Calculated properties

F-43m SiGe host with vanadium incorporated at 3.12% of the germanium lattice positions (7.3×10²⁰ cm⁻³), ordered alloy phase, periodic dopants in the neutral charge state, undoped r2SCAN lattice vectors, spin-orbit effects omitted by DFT-r2SCAN (remark: not checked against measurements) -> mean energy of the second-lowest minority-spin V d level in the conduction band relative to the VBM 3.10 eV, energy of the bottom of the second-lowest minority-spin vanadium d level in the conduction band above the valence-band maximum 2.98 eV, E_top of the second-lowest minority-spin V-d resonance in the conduction band, relative to the valence-band maximum 3.24 eV, fractional occupancy of the second-lowest V d-derived level in the conduction band, minority spin 0.0 %, V projection of the second-lowest V d level in the minority-spin conduction band 36 %